First-principles data

scalar-relativistic r2SCAN predicts that an isolated pair of neutral V and Ni atoms (lowest electronic state found) has a highest occupied orbital energy (0.2 Å apart) of -4.21 eV, a highest occupied orbital energy (0.25 Å apart) of -4.79 eV, a highest occupied orbital energy (0.3 Å apart) of -4.46 eV, a highest occupied orbital energy (0.35 Å apart) of -5.17 eV, a highest occupied orbital energy (0.4 Å apart) of -5.23 eV and a highest occupied orbital energy (0.45 Å apart) of -4.84 eV. LDA predicts that anatase TiO2 with 2 Pb for Ti and 2 O vacancies in 8 formula units (lowest arrangement found, stress-free) (remark: the same calculation in r2SCAN+rVV10 missed its lab check; the rutile cell is probably only metastable; the rutile cell is partly reconstructed; the anatase cell is probably only metastable; these methods wrongly put other TiO2 phases below rutile) has an energy relative to the rutile phase of -67.7 meV per formula unit. detailed balance with unit sticking on rev-vdW-DF2 predicts that SiI₄ adsorbed on the Co/Si-terminated CoSi(100) surface (remark: this method missed its lab check on binding energies; an adsorbate has partly split) has a log10 of the desorption rate constant in s⁻¹ (200 °C) of -19.6, a log10 of the desorption rate constant in s⁻¹ (300 °C) of -13.3 and a log10 of the desorption rate constant in s⁻¹ (400 °C) of -9.0. r2SCAN+rVV10 predicts that the reaction Si-C + H2 → Si-H + H-C of one molecule with one Si-C bond in H-free amorphous silicon oxycarbide with 9 at.% C (Si₄₂C₁₀O₆₄ model) (at one 1.98 Å bond picked for a low transition state and for a low product, with the attacked Si bonded to 3 O and 1 C, and the leaving C to 4 Si at angles of 108°, 108° and 120° to the bond, in the product) (remark: the glass is a bond-switching model) has a distance from the attacked Si to the leaving C of 3.85 Å, a distance from the attacked Si to the molecule's attacking H of 1.45 Å, a distance from the molecule's attacking H to the transferred H of 3.79 Å and a distance from the leaving C to the transferred H of 1.10 Å. B2GP-PLYP-D3(BJ)//ωB97X-D3(BJ) predicts that gaseous RhOF2 (name: difluorooxorhodium) (remark: not checked against measurements) has a vertical ionization energy of 11.83 eV, a vertical electron affinity of 2.23 eV and an adiabatic electron affinity of 3.01 eV. ωB97X-D3(BJ) predicts that gaseous InHCl⁺ (singlet, cation of: chlorohydridoindium) has a zero-point energy of 0.212 eV. r²SCAN gives vacancy-trapped hydrogen in hafnium metal (Hf) (P6₃/mmc, #194) (remark: not checked against measurements) a log10 of the vacancies per host atom needed to trap half of the H (100 °C) of -7.1, a log10 of the vacancies per host atom needed to trap half of the H (400 °C) of -4.1 and a log10 of the vacancies per host atom needed to trap half of the H (800 °C) of -2.7. PBE0-D3(BJ)//ωB97X-D3(BJ) gives the gas-phase reaction HfCpCl3 + SiH(NH2)3 → HfHCl3 + Si(NH2)3(cyclo[CHCHCHCHCH]) (second reactant: a molecular model of a hydride on nitride; surface modeled: silicon nitride) (remark: not checked against measurements; the saddle lies below the separated products; another of the model's groups binds in the highest saddle, which may lie too low) an activation enthalpy at 298 K (from separated reactants, singlet path) of 114.3 kJ/mol. PBE0-D3(BJ)//ωB97X-D3(BJ) gives the gas-phase dissociative ionization e⁻ + GeH2(thf) → GeH2 + THF⁺ + 2 e⁻ (thf: tetrahydrofuran) (remark: not checked against measurements) a thermochemical threshold energy at 0 K of 9.82 eV. r2SCAN + T-matrix and Boltzmann transport predicts that Be on In's site in zinc-blende InAs (F-43m) (charge -1, no free-carrier scattering, 1e20 defects/cm³) (remark: this method missed its lab check on dopants that give free carriers; the defect's scattering is probably a little low; the host's gap nearly or wholly closes in this functional) has a lattice thermal conductivity at 300 K (with only the defect's force-constant change) of 19.6 W/(m K). rev-vdW-DF2 gives Ag adatom defect on a suspended 1T-SnS₂ monolayer (remark: depends on the cell's size; a carrier spreads over the cell; such values missed their lab check) a transition level above valence band (+1/0) of 1.03 eV, a transition level below conduction band (+1/0) of 0.46 eV and a transition level relative to the vacuum level (+1/0) of -5.92 eV. ωB97M-V//PBE0-D3(BJ) gives the gas-phase reaction BMe3 + NH3 → BMe2(NH2) + CH4 (remark: not checked against measurements; the barrier from the reactants' complex may be much higher) an activation enthalpy at 298 K (one step, from separated reactants) of 95.1 kJ/mol, a Gibbs energy of activation at 298 K and 1 bar (one step, from separated reactants) of 145 kJ/mol, a Gibbs energy of activation at 500 K and 1 bar (one step, from separated reactants) of 177 kJ/mol and a Gibbs energy of activation at 700 K and 1 bar (one step, from separated reactants) of 208 kJ/mol.